At the DFT (r2SCAN) level, Hf4NiGe in I422 (remark: doubtful: the average over energy may be far from the value at the Fermi level itself, and can even change the other way) shows an electronic density of states near the Fermi level (within about 0.2 eV) of 1.090 states/eV per atom.

At the DFT (r2SCAN) level, A15 Nb3Ir (+1% biaxial strain in the (001) plane) shows a density ρ of 11.29 g/cm^3, a mean nearest-neighbour (NN) spacing of 2.658 angstrom, a smallest first-neighbour distance of niobium of 2.561 angstrom, a maximum first-shell bond length around niobium of 3.177 angstrom and an out-of-plane strain normal to (001) of -0.542 %. As measured, unstrained Nb3Ir (Pm-3n) has a density of 11.52 g/cm³.

According to DFT-PBEsol, Pb2GeS2Se in I4/mmm has a bulk modulus B of 58 GPa.

According to DFT (LDA), TaAl2W3 in P4/mmm has an atomic volume of 15.3 A^3/atom.